compound & symmetry & case & theory & remark & result \\
\hline
α-quartz SiO2 & P3221, No. 154 & Si-site As neighboring a F interstitial defect, charge state 0 & r²SCAN & - & Bader charge of O (mean over 3 atoms 1.9 Å from the defect's centre) -1.35 e; Bader charge of O (one atom 2.6 Å from the defect's centre) -1.39 e; Bader charge of Si (one atom 2.8 Å from the defect's centre) 3.22 e; Bader charge of Si (one atom 2.9 Å from the defect's centre) 3.23 e; Bader charge of O (one atom 3.1 Å from the defect's centre) -1.61 e; Bader charge of O (mean over 2 atoms 3.2 Å from the defect's centre) -1.61 e \\
pristine monoclinic HfO2(-111) & - & surface O atom (bonded to 2 Hf, and to Si of the adsorbate; 0.1 Å above the adsorbate-free surface's top heavy atom) beside reacted SiH2(NHtBu)2 (split into C4H12NSi (on Hf and O) and C4H10N (on Hf)), θ = 0.76 nm⁻² & r²SCAN on r²SCAN+rVV10 geometries & other products may be lower & Bader charge of O (ground state) -1.51 e; Bader charge of O (with the core hole, counting its charge) -0.88 e \\